Relaxed structures from a DFT study of these cases:
- an O vacancy with added H and F near the interface of amorphous HfO2 on amorphous InGaZnO4
- an O vacancy near the interface of amorphous HfO2 on amorphous InGaZnO4

They can include metastable forms and reference structures, such as a clean host or a free molecule. Learned potentials proposed many of the starting structures, and made any amorphous part.

A periodic cell (FGa20HHf40In20O159Zn20, charge +2), relaxed in HSE06:
261
Lattice="11 0 0 0 11 0 0 0 26.3517" pbc="T T T"
O 7.837 1.076 0.05
O 6.024 8.435 0.121
In 1.688 9.344 0.239
O 4.34 5.736 0.422
O 5.158 0.101 0.464
Ga 0.855 4.34 0.727
O 3.403 8.302 0.658
In 9.5 2.163 0.871
O 10.391 5.631 0.886
Zn 5.22 2.034 0.991
O 0.176 7.995 1.131
O 7.666 9.799 1.515
Zn 6.96 7.515 1.597
O 7.177 5.447 1.666
In 4.832 9.578 1.808
In 1.888 1.057 1.921
In 9.698 9.541 1.892
O 0.742 10.31 1.877
O 0.782 2.861 2.005
O 1.831 5.378 2.003
Zn 7.261 0.603 2.081
O 3.65 2.176 2.219
Ga 8.993 5.529 2.214
In 3.611 6.624 2.17
O 8.761 7.456 2.336
O 6.592 2.436 2.365
Ga 0.638 6.789 2.473
O 9.242 3.696 2.607
O 9.233 0.928 2.676
Zn 6.162 4.234 2.842
O 5.319 7.755 2.78
O 3.224 10.47 2.825
Zn 2.962 3.805 2.934
O 1.986 7.833 3.136
O 5.874 10.846 3.42
O 4.518 4.934 3.497
O 10.457 5.944 3.645
Ga 1.679 9.63 3.579
Zn 4.268 0.962 3.707
Zn 8.174 2.474 3.801
In 0.113 3.874 3.778
O 10.263 9.296 3.954
O 1.245 0.591 4.112
O 7.625 5.962 4.537
In 9.088 7.589 4.54
In 10.215 0.376 4.596
O 2.001 4.005 4.631
In 5.763 7.103 4.712
Ga 6.852 10.334 4.864
O 7.235 8.587 5.011
O 6.845 3.2 5.072
O 3.682 6.808 5.053
O 10.219 2.651 5.17
O 8.219 0.582 5.274
O 3.788 1.715 5.427
O 2.127 9.44 5.45
In 3.621 4.806 5.62
Ga 7.263 4.772 5.885
In 2.075 0.591 6.085
Zn 5.52 2.085 6.062
Ga 3.038 8.035 6.199
O 6.024 0.045 6.372
O 5.625 5.521 6.376
O 9.926 7.492 6.487
O 0.019 10.75 6.512
Zn 0.385 8.803 6.735
O 4.77 8.448 6.829
Ga 10.675 3.054 6.902
Ga 7.834 0.919 7.101
O 0.122 4.754 7.447
O 8.37 4.879 7.361
O 1.82 7.471 7.435
Ga 4.937 10.124 7.534
O 1.064 1.939 7.564
Ga 9.797 6.07 7.599
O 6.557 2.185 7.73
O 3.228 4.45 7.714
Zn 5.673 6.953 7.736
O 9.286 2.136 7.773
O 3.223 10.785 7.768
O 8.568 10.585 8.137
Zn 1.739 5.7 8.175
In 10.498 0.406 8.459
Zn 2.333 2.771 8.681
O 7.316 7.243 8.723
In 7.852 3.456 8.878
O 0.672 9.559 8.851
O 5.87 10.355 9.084
O 4.67 6.435 9.33
In 7.69 9.159 9.289
Ga 2.438 10.048 9.28
Zn 5.661 1.383 9.433
Ga 4.359 4.567 9.371
O 10.385 6.626 9.358
O 4.088 2.698 9.504
Ga 0.047 8.274 10.018
O 3.722 8.921 9.971
O 6.24 4.467 10.073
O 2.497 5.569 10.156
O 7.353 1.959 10.304
O 9.242 4.012 10.322
O 2.077 0.357 10.462
O 10.138 0.913 10.487
O 1.542 2.985 10.606
In 6.469 6.59 10.579
Ga 3.314 7.215 10.614
O 9.424 8.956 10.562
Ga 9.746 5.687 10.848
Ga 5.04 9.866 11.023
O 6.59 8.75 11.129
O 5.063 0.698 11.208
O 1.492 7.977 11.165
In 10.602 2.835 11.343
In 3.34 1.791 11.422
In 8.286 0.643 11.538
Ga 1.949 4.518 11.625
Zn 0.659 0.108 11.693
Zn 6.717 3.237 11.747
O 8.3 6.424 11.723
O 0.111 5.025 11.886
O 3.729 3.929 11.962
O 4.705 6.744 11.985
In 8.973 8.46 12.558
O 4.343 9.461 12.706
O 0.04 9.712 12.82
O 10.815 1.555 12.978
O 7.461 1.905 12.984
Ga 4.585 5.164 12.959
Ga 1.105 8.183 13.044
O 8.332 10.366 13.099
O 2.613 0.981 13.223
O 6.331 4.537 13.18
O 10.517 7.19 13.323
Zn 5.574 8.233 13.395
O 1.474 3.819 13.464
O 2.123 6.505 13.467
Zn 7.806 5.795 13.64
F 9.45 4.521 13.906
O 7.421 7.751 13.91
Zn 10.079 10.921 14.048
Hf 0.404 5.477 14.105
Zn 3.369 10.324 14.059
Hf 1.37 2.045 14.369
O 1.973 8.709 14.675
Hf 7.213 1.208 14.82
O 4.405 5.399 14.777
H 7.573 7.926 14.871
O 5.347 2.273 15.116
O 4.805 8.131 15.237
Hf 3.118 6.985 15.286
O 0.668 0.247 15.477
O 8.946 0.514 15.538
Hf 5.979 4.174 15.468
O 7.747 2.965 15.63
O 7.479 5.52 15.63
O 10.895 2.881 15.664
O 5.949 10.874 15.74
O 2.713 2.489 15.843
O 10.315 5.96 15.806
O 1.748 5.474 15.887
O 3.312 10.621 15.976
Hf 9.152 4.353 16.219
Hf 4.363 1.241 16.549
O 7.618 8.437 16.618
Hf 1.416 9.648 16.597
Hf 5.791 9.093 16.747
Hf 10.33 1.236 16.821
O 2.451 7.782 17.093
O 10.832 8.259 17.07
Hf 1.789 3.451 17.391
O 5.501 4.343 17.373
Hf 0.604 6.403 17.425
O 10.869 4.29 17.624
O 5.156 7.419 17.874
O 10.381 10.561 17.908
O 5.72 1.482 18.027
O 8.305 4.679 17.962
Hf 9.033 8.832 18.065
O 0.95 1.832 18.226
Hf 6.643 6.046 18.244
O 9.238 2.039 18.289
O 3.368 2.385 18.289
O 2.247 10.246 18.269
O 5.04 9.921 18.515
O 2.091 5.198 18.553
O 7.89 10.421 18.655
O 8.07 7.256 19.046
Hf 3.509 8.499 19.024
Hf 5.144 3.21 19.172
Hf 9.768 3.854 19.314
O 10.55 6.106 19.261
Hf 2.463 0.814 19.648
O 1.608 7.785 19.644
Hf 9.508 0.458 19.688
Hf 6.216 0.246 19.769
O 5.771 5.276 19.774
O 9.909 8.85 19.982
O 6.762 2.505 20.16
O 4.453 1.267 20.339
Hf 1.331 5.788 20.372
O 0.427 0.196 20.529
O 8.555 4.855 20.52
O 0.413 4.01 20.645
O 4.195 7.589 20.648
O 2.918 9.941 20.57
O 9.624 2.26 20.746
O 4.101 3.825 20.81
Hf 9.205 6.795 20.835
O 8.006 0.23 20.996
Hf 0.718 9.127 21.012
O 2.182 1.989 21.32
O 5.909 9.92 21.425
Hf 7.469 3.568 21.729
Hf 4.598 5.715 21.651
O 0.109 7.034 21.707
O 7.83 7.842 21.83
Hf 0.314 2.252 21.877
O 2.479 5.936 21.99
Hf 4.053 2.328 22.313
O 6.452 5.209 22.312
Hf 4.113 9.229 22.256
Hf 7.823 9.785 22.413
O 10.01 9.572 22.542
O 2.014 8.701 22.563
O 3.975 0.225 22.826
O 8.914 5.665 22.849
O 6.091 2.438 22.856
O 5.022 7.4 23.079
O 8.638 2.921 23.241
O 4.082 4.293 23.221
O 0.547 0.833 23.431
O 0.348 3.411 23.506
Hf 7.225 6.726 23.547
Hf 1.486 6.983 23.457
O 8.464 0.107 24.023
O 7.202 8.759 24.114
O 3.19 2.102 24.268
Hf 9.641 4.444 24.331
Hf 10.352 10.42 24.363
O 3.914 9.28 24.486
O 6.077 0.314 24.557
Hf 7.242 2.016 24.57
O 0.055 6.038 24.579
O 2.916 6.375 24.695
Hf 4.082 0.25 24.862
O 5.859 5.875 24.881
O 0.59 8.64 24.885
Hf 1.154 2.071 24.994
Hf 3.962 4.376 25.187
O 8.47 6.343 25.258
Hf 4.55 7.45 25.31
O 8.199 3.611 25.592
O 5.515 3.074 25.711
Hf 7.256 10.043 25.786
O 10.752 0.806 25.901
O 10.707 3.352 25.933
Hf 10.132 7.286 25.863
O 9.273 9.241 25.87
O 2.223 3.698 25.992
O 2.343 0.399 26.12
Zn 6.857 4.873 26.21

A periodic cell (FGa20HHf40In20O159Zn20), relaxed in HSE06:
261
Lattice="11 0 0 0 11 0 0 0 26.3517" pbc="T T T"
O 7.899 1.057 0.068
O 6.037 8.412 0.124
In 1.704 9.322 0.247
O 4.349 5.718 0.416
O 5.18 0.1 0.489
Ga 0.852 4.319 0.722
O 3.417 8.278 0.658
O 10.379 5.592 0.847
In 9.569 2.105 0.905
Zn 5.206 2.032 1.013
O 0.18 7.952 1.144
O 7.66 9.784 1.524
Zn 6.932 7.454 1.589
O 7.168 5.407 1.654
In 4.844 9.56 1.806
In 1.88 1.041 1.905
In 9.688 9.488 1.878
O 0.736 10.279 1.882
O 0.739 2.827 1.99
O 1.815 5.354 2.012
Zn 7.256 0.597 2.065
O 3.627 2.173 2.231
Ga 8.991 5.501 2.172
In 3.608 6.6 2.151
O 8.734 7.417 2.329
O 6.573 2.42 2.397
Ga 0.643 6.774 2.503
O 9.226 3.678 2.601
O 9.224 0.914 2.695
O 5.303 7.736 2.785
O 3.218 10.467 2.801
Zn 6.162 4.226 2.885
Zn 2.968 3.801 2.958
O 1.993 7.825 3.138
O 5.849 10.835 3.407
O 4.504 4.942 3.501
O 10.439 5.923 3.635
Ga 1.684 9.632 3.556
Zn 4.249 0.951 3.713
Zn 8.157 2.462 3.819
In 0.086 3.85 3.77
O 10.204 9.268 3.944
O 1.21 0.608 4.09
O 7.557 5.948 4.547
In 9.023 7.568 4.528
In 10.181 0.346 4.581
O 1.967 3.987 4.627
In 5.697 7.084 4.732
Ga 6.802 10.321 4.865
O 7.174 8.573 5.007
O 6.807 3.199 5.075
O 3.616 6.785 5.068
O 10.16 2.657 5.163
O 8.172 0.571 5.261
O 3.746 1.722 5.423
O 2.127 9.485 5.399
In 3.543 4.795 5.675
Ga 7.203 4.769 5.908
In 2.02 0.599 6.076
Zn 5.474 2.086 6.073
Ga 2.959 8.053 6.163
O 5.946 0.041 6.349
O 5.546 5.489 6.378
O 9.836 7.505 6.478
O 10.968 10.746 6.489
O 4.681 8.445 6.825
Zn 0.286 8.814 6.774
Ga 10.613 3.088 6.895
Ga 7.796 0.928 7.08
O 0.06 4.795 7.412
O 8.306 4.892 7.373
O 1.723 7.518 7.382
O 0.998 1.952 7.538
Ga 4.835 10.133 7.518
Ga 9.728 6.092 7.609
O 6.538 2.185 7.722
O 3.122 4.469 7.744
O 9.239 2.14 7.751
Zn 5.466 6.898 7.76
O 3.114 10.766 7.769
O 8.522 10.598 8.116
Zn 1.672 5.762 8.193
In 10.445 0.445 8.448
Zn 2.289 2.848 8.602
O 7.117 7.288 8.677
O 0.561 9.622 8.85
In 7.807 3.446 8.9
O 5.792 10.394 9.038
In 7.565 9.183 9.233
O 10.26 6.745 9.348
Ga 2.341 10.048 9.317
Zn 5.68 1.349 9.447
O 4.081 2.592 9.381
O 4.508 6.306 9.359
Ga 4.425 4.435 9.565
O 3.689 8.942 9.935
O 9.347 4.026 10.13
O 6.275 4.446 10.1
Ga 10.864 8.404 10.074
O 2.058 5.864 10.153
O 7.345 1.948 10.362
O 2.074 0.375 10.51
O 10.126 0.95 10.504
O 1.51 3.071 10.51
In 6.337 6.635 10.561
Ga 3.154 7.285 10.606
O 9.23 9.088 10.598
Ga 9.661 5.698 10.79
O 1.393 8.248 11.1
O 6.498 8.813 11.089
Ga 4.942 9.893 11.081
O 5.049 0.723 11.243
In 3.32 1.853 11.335
In 10.566 2.871 11.309
In 8.32 0.565 11.54
O 3.757 4.157 11.471
Ga 1.833 4.637 11.501
O 8.175 6.405 11.513
Zn 0.667 0.256 11.767
Zn 6.737 3.186 11.881
O 4.55 6.844 11.907
O 10.93 4.997 11.957
In 8.544 8.329 12.51
O 4.202 9.514 12.746
O 10.949 9.832 12.706
Ga 4.423 5.248 12.814
O 0.17 1.788 12.949
O 7.731 1.948 13.018
Ga 0.982 8.338 12.975
O 6.01 4.402 13.226
O 10.354 7.341 13.238
O 8.166 10.352 13.164
O 2.878 1.28 13.312
O 1.843 4.131 13.34
O 1.959 6.737 13.34
Zn 5.43 8.284 13.463
O 7.106 7.558 13.739
H 8.797 4.813 13.915
Zn 7.473 5.727 13.869
Hf 0.275 5.669 14.025
Zn 3.295 10.455 14.12
Zn 9.988 10.351 14.232
Hf 1.59 2.409 14.296
F 10.66 3.779 14.601
O 4.145 5.608 14.597
O 1.861 8.879 14.657
Hf 7.404 1.028 14.789
Hf 2.945 7.216 15.209
O 5.808 2.273 15.265
O 4.676 8.256 15.312
O 0.389 10.956 15.417
Hf 5.231 4.16 15.527
O 8.661 2.416 15.697
O 1.591 5.718 15.699
O 10.093 6.042 15.747
O 5.962 10.809 15.736
O 8.791 10.879 15.684
O 3.34 2.982 15.814
O 7 5.199 15.832
O 3.165 10.898 15.992
Hf 8.942 4.409 16.09
O 0.838 2.229 16.169
Hf 10.106 1.149 16.596
Hf 4.549 1.222 16.578
Hf 1.296 9.713 16.712
Hf 5.841 9.01 16.779
O 7.539 8.082 16.882
O 2.391 7.867 17.094
O 10.772 8.222 17.112
Hf 0.488 6.319 17.313
O 10.823 4.208 17.387
Hf 1.876 3.291 17.539
O 5.234 4.3 17.479
O 8.301 4.611 17.94
O 5.088 7.4 17.9
O 10.51 10.608 17.901
O 5.889 1.462 18.09
Hf 6.676 6.044 18.125
Hf 9.03 8.756 18.131
O 3.459 2.121 18.248
O 9.375 1.944 18.316
O 2.253 10.286 18.355
O 2.019 5.162 18.457
O 5.083 9.933 18.49
O 7.955 10.383 18.641
O 1.063 2.175 18.947
Hf 3.521 8.518 19.014
O 8.093 7.159 19.141
Hf 5.228 3.168 19.224
Hf 9.907 3.767 19.221
O 10.581 6.035 19.211
Hf 9.649 0.439 19.675
Hf 2.543 0.824 19.739
O 5.841 5.264 19.736
O 1.66 7.789 19.692
Hf 6.323 0.233 19.782
O 9.958 8.809 19.989
O 6.851 2.498 20.224
Hf 1.376 5.789 20.317
O 4.561 1.272 20.401
O 8.662 4.748 20.454
O 0.491 0.131 20.624
O 4.255 7.584 20.639
O 3.009 9.913 20.625
O 9.695 2.233 20.752
O 4.114 3.81 20.787
O 0.412 4.089 20.76
Hf 9.24 6.668 20.822
O 8.107 0.169 20.982
Hf 0.754 9.093 21.045
O 5.993 9.88 21.441
O 2.284 1.946 21.476
Hf 4.674 5.702 21.576
Hf 7.625 3.564 21.749
O 0.145 6.979 21.697
Hf 0.388 2.283 21.86
O 2.544 5.907 21.94
O 7.934 7.778 21.868
Hf 4.146 2.322 22.343
O 6.503 5.182 22.278
Hf 4.183 9.205 22.25
Hf 7.905 9.73 22.402
O 2.063 8.653 22.593
O 10.071 9.516 22.581
O 8.912 5.512 22.813
O 4.061 0.21 22.857
O 6.202 2.441 22.901
O 5.078 7.365 23.073
O 4.147 4.271 23.208
O 8.782 2.822 23.252
Hf 1.541 6.911 23.401
O 0.57 0.823 23.455
O 0.437 3.4 23.534
Hf 7.25 6.681 23.542
O 8.508 0.072 24.031
O 7.235 8.735 24.115
O 3.269 2.102 24.323
Hf 9.693 4.402 24.334
Hf 10.406 10.402 24.372
Hf 7.353 1.961 24.548
O 3.968 9.254 24.495
O 6.126 0.301 24.595
O 0.096 6.014 24.558
O 2.954 6.331 24.676
Hf 4.133 0.223 24.879
O 5.893 5.852 24.891
O 0.617 8.632 24.904
Hf 1.195 2.048 24.993
Hf 3.97 4.343 25.168
O 8.526 6.352 25.2
Hf 4.578 7.415 25.295
O 8.2 3.614 25.538
O 5.525 3.097 25.775
Hf 10.173 7.264 25.837
Hf 7.289 10.008 25.786
O 10.813 0.77 25.935
O 10.718 3.303 25.933
O 9.302 9.223 25.897
O 2.23 3.69 26.006
O 2.382 0.364 26.131
Zn 6.795 4.758 26.227

A periodic cell (FGa20HHf40In20O159Zn20, charge +1, net moment 1 μB), relaxed in HSE06:
261
Lattice="11 0 0 0 11 0 0 0 26.3517" pbc="T T T"
O 7.905 1.04 0.065
O 6.046 8.404 0.117
In 1.706 9.315 0.25
O 4.347 5.712 0.415
O 5.176 0.095 0.492
Ga 0.862 4.314 0.726
O 3.422 8.274 0.656
O 10.382 5.585 0.839
In 9.566 2.108 0.907
Zn 5.206 2.027 1.017
O 0.185 7.945 1.141
O 7.664 9.777 1.522
Zn 6.937 7.452 1.591
O 7.173 5.406 1.65
In 4.844 9.559 1.812
In 1.883 1.038 1.911
In 9.692 9.483 1.878
O 0.737 10.277 1.879
O 0.747 2.826 1.994
O 1.819 5.35 2.017
Zn 7.258 0.59 2.067
O 3.631 2.171 2.235
Ga 8.998 5.497 2.169
In 3.611 6.596 2.152
O 8.741 7.415 2.326
O 6.582 2.42 2.39
Ga 0.648 6.773 2.505
O 9.233 3.675 2.598
O 9.222 0.914 2.695
O 5.306 7.734 2.781
O 3.217 10.464 2.806
Zn 6.163 4.226 2.879
Zn 2.975 3.798 2.969
O 1.998 7.823 3.138
O 5.853 10.834 3.412
O 4.51 4.944 3.505
O 10.442 5.921 3.633
Ga 1.679 9.628 3.557
Zn 4.251 0.947 3.716
Zn 8.16 2.467 3.816
In 0.094 3.851 3.772
O 10.215 9.266 3.944
O 1.21 0.61 4.089
O 7.556 5.948 4.543
In 9.026 7.567 4.525
In 10.181 0.347 4.577
O 1.975 3.989 4.642
In 5.702 7.084 4.726
Ga 6.806 10.319 4.871
O 7.177 8.571 5.01
O 6.813 3.195 5.079
O 3.625 6.79 5.076
O 10.16 2.666 5.165
O 8.177 0.567 5.267
O 3.75 1.719 5.426
O 2.117 9.484 5.403
In 3.555 4.8 5.678
Ga 7.205 4.77 5.904
In 2.019 0.602 6.071
Zn 5.48 2.084 6.069
Ga 2.962 8.06 6.166
O 5.956 0.042 6.36
O 5.548 5.486 6.389
O 9.84 7.51 6.474
O 10.966 10.751 6.487
O 4.68 8.456 6.832
Zn 0.292 8.819 6.757
Ga 10.611 3.099 6.894
Ga 7.8 0.931 7.08
O 0.065 4.802 7.428
O 8.311 4.901 7.368
O 1.727 7.528 7.388
O 0.996 1.958 7.533
Ga 4.835 10.142 7.523
Ga 9.732 6.1 7.605
O 6.538 2.185 7.727
O 9.239 2.148 7.755
O 3.138 4.482 7.771
Zn 5.465 6.91 7.757
O 3.113 10.774 7.769
O 8.519 10.612 8.14
Zn 1.674 5.776 8.195
In 10.448 0.454 8.439
Zn 2.289 2.843 8.592
O 7.108 7.299 8.691
In 7.8 3.459 8.888
O 0.557 9.633 8.854
O 5.781 10.395 9.056
In 7.562 9.191 9.242
Ga 2.336 10.063 9.313
Zn 5.686 1.355 9.442
O 4.081 2.588 9.371
O 4.493 6.33 9.363
O 10.233 6.772 9.353
Ga 4.413 4.444 9.515
O 3.677 8.963 9.956
O 9.337 4.045 10.118
O 6.257 4.451 10.069
Ga 10.852 8.422 10.075
O 2.022 5.919 10.164
O 7.357 1.957 10.369
O 2.081 0.401 10.5
O 10.134 0.952 10.509
O 1.501 3.097 10.493
In 6.319 6.63 10.555
Ga 3.156 7.304 10.606
O 9.228 9.12 10.636
Ga 9.647 5.712 10.784
O 1.362 8.299 11.134
O 6.507 8.834 11.116
Ga 4.942 9.915 11.086
O 5.064 0.745 11.256
In 3.333 1.879 11.315
In 10.561 2.888 11.277
O 3.742 4.177 11.445
In 8.327 0.552 11.522
Ga 1.821 4.661 11.483
O 8.151 6.394 11.522
Zn 0.691 0.303 11.766
Zn 6.698 3.156 11.868
O 4.544 6.855 11.918
O 10.915 5.02 11.959
In 8.499 8.304 12.508
Ga 4.411 5.245 12.804
O 4.194 9.531 12.752
O -0.001 9.911 12.786
O 0.155 1.831 12.939
O 7.665 1.893 13.024
Ga 0.97 8.355 12.998
O 5.997 4.386 13.209
O 8.239 10.344 13.183
O 2.862 1.302 13.287
O 1.842 4.167 13.326
O 10.337 7.381 13.252
O 1.939 6.758 13.36
Zn 5.393 8.266 13.465
Zn 7.456 5.713 13.843
O 7.077 7.552 13.76
H 8.822 4.846 13.896
Hf 0.252 5.684 14.022
Zn 3.28 10.471 14.112
Zn 9.945 10.418 14.196
Hf 1.596 2.444 14.268
F 10.676 3.781 14.632
O 4.139 5.615 14.59
O 1.831 8.889 14.692
Hf 7.378 1.046 14.805
Hf 2.923 7.213 15.216
O 0.382 0.033 15.307
O 5.786 2.267 15.268
O 4.647 8.267 15.323
Hf 5.216 4.166 15.528
O 8.634 2.416 15.703
O 1.575 5.711 15.704
O 5.969 10.797 15.743
O 8.859 10.874 15.658
O 3.328 2.991 15.811
O 6.994 5.179 15.802
O 10.082 6.049 15.759
O 3.108 10.929 15.975
Hf 8.925 4.425 16.088
O 0.867 2.163 16.156
Hf 4.537 1.216 16.586
Hf 10.107 1.218 16.624
Hf 1.293 9.705 16.739
Hf 5.835 8.984 16.788
O 7.507 7.995 16.918
O 2.352 7.869 17.101
O 10.755 8.225 17.125
Hf 0.477 6.317 17.321
O 10.816 4.16 17.373
Hf 1.883 3.293 17.537
O 5.236 4.307 17.478
O 10.592 10.656 17.826
O 8.298 4.622 17.934
O 5.063 7.39 17.904
O 5.889 1.46 18.077
Hf 6.681 6.047 18.137
O 3.458 2.12 18.244
Hf 9.006 8.705 18.156
O 9.34 1.909 18.332
O 2.275 10.269 18.348
O 2.006 5.156 18.455
O 5.08 9.928 18.474
O 7.957 10.359 18.575
O 1.054 2.179 18.929
Hf 3.523 8.505 19.028
Hf 5.236 3.165 19.226
Hf 9.925 3.714 19.229
O 10.566 6.03 19.211
O 8.107 7.146 19.195
Hf 9.691 0.362 19.676
O 5.848 5.261 19.741
O 1.656 7.784 19.694
Hf 6.335 0.228 19.772
Hf 2.553 0.815 19.75
O 9.982 8.994 19.945
O 6.848 2.472 20.226
Hf 1.37 5.787 20.322
O 4.566 1.257 20.391
O 8.659 4.678 20.447
O 0.549 0.138 20.624
O 4.256 7.573 20.646
O 3.02 9.906 20.624
O 9.731 2.171 20.746
O 4.128 3.8 20.788
O 0.398 4.085 20.76
O 8.117 0.136 20.942
Hf 9.235 6.566 20.875
Hf 0.769 9.1 21.057
O 6.005 9.872 21.431
O 2.297 1.958 21.463
Hf 4.674 5.693 21.587
O 0.133 6.984 21.681
Hf 7.604 3.538 21.766
Hf 0.399 2.262 21.87
O 2.536 5.896 21.939
O 7.971 7.761 21.872
Hf 4.15 2.313 22.35
O 6.51 5.174 22.279
Hf 4.196 9.199 22.259
Hf 7.921 9.716 22.392
O 2.077 8.642 22.594
O 10.094 9.521 22.569
O 8.92 5.489 22.796
O 4.067 0.203 22.855
O 6.199 2.423 22.906
O 5.091 7.355 23.073
O 4.152 4.266 23.208
O 8.777 2.814 23.256
Hf 1.546 6.906 23.411
O 0.587 0.813 23.454
O 0.437 3.389 23.537
Hf 7.248 6.677 23.549
O 8.514 0.06 24.017
O 7.242 8.727 24.103
O 3.276 2.095 24.321
Hf 9.7 4.386 24.344
Hf 10.411 10.396 24.375
O 0.095 6.006 24.549
O 3.978 9.245 24.492
O 6.13 0.289 24.599
Hf 7.354 1.947 24.562
O 2.958 6.325 24.673
Hf 4.136 0.214 24.884
O 5.897 5.842 24.894
O 0.623 8.62 24.901
Hf 1.203 2.039 25
Hf 3.977 4.334 25.172
O 8.533 6.332 25.186
Hf 4.582 7.408 25.305
O 8.213 3.595 25.554
O 5.534 3.086 25.772
Hf 10.177 7.255 25.835
Hf 7.294 9.995 25.785
O 10.811 0.764 25.929
O 10.728 3.297 25.935
O 9.305 9.21 25.889
O 2.237 3.682 26.007
O 2.383 0.359 26.13
Zn 6.804 4.747 26.229
